ordered Ga0.6Al0.4P (space group R3m, #160) | HSE06 | calculated electronic band gap: 2.20 eV
ordered Mg0.25Cd0.5Zn0.25O (space group Pm, #6) | PBE+D4 | orientationally averaged effective hole mass (harmonic average): 0.385 m₀
intermetallic PtNi6CuAl8 (space group Pmmm, #47), -1.5% uniaxial strain along [001], other dimensions held | LDA | average nearest-neighbour interatomic distance: 2.459 Å | shortest Ni–neighbor distance in the first coordination shell: 2.432 Å | d_max from Ni to its first coordination shell: 2.463 Å
ordered Mg0.75Zn0.25O (space group Pm-3m, #221), +1% biaxial strain in the (001) plane | PET-OMat-S (machine-learned potential) | mean atomic volume: 9.9 Å³/atom
In2GaN3 (indium gallium nitride) (space group Imm2, #44) | PBEsol | VRH shear modulus G: 65.68 GPa | Hill-averaged Young's modulus: 171.9 GPa | Poisson's ratio νH in the Hill approximation: 0.308 | empirically estimated Vickers hardness: 9.918 GPa | polycrystalline longitudinal sound velocity: 5.929 km s⁻¹ | S-wave velocity of the polycrystalline material: 3.120 km s⁻¹
Al5InN6 (aluminum indium nitride) (space group P4/mmm, #123) | MS2 | calculated minimum direct band gap: 3.900 eV
IrSi (iridium silicide) (space group Pm-3m, #221), on the lattice of CoSi | PBE | density of states within about 0.2 eV of the Fermi energy: 0.940 states/eV per atom | average electron speed at the Fermi level: 3.906 10⁵ m/s
Ge5SSe2Te2 (space group Imm2) | PET-MAD-S 1.6 (machine-learned potential) (remark: without LO-TO splitting) | ω_max(Γ): 235 cm-1
ordered Ba0.5Sr0.25Ca0.25TiO3 (space group I4/mmm, #139), -1% biaxial strain in the (110) plane | rigid-ion Morse (force field) | total energy per atom referenced to zero strain: 1.816 meV per atom | average in-plane stress (tensile positive): -2.390 GPa
La2Y2Si3 (space group P-6m2), at 4.5 GPa | LDA (VWN) | density of states within about 0.2 eV of the Fermi energy: 0.924 states/eV per atom
Sr2SbCoO5 (space group Ima2, #46) | PBE+U | mean atomic volume: 15.4 Å³/atom
NiNaF3 (nickel sodium fluoride) (space group Pm-3m, #221) | PBEsol (remark: doubtful) | polycrystalline longitudinal sound velocity: 5.931 km s⁻¹ | S-wave velocity of the polycrystalline material: 2.845 km s⁻¹ | Debye temperature ΘD from the average sound velocity: 419.3 K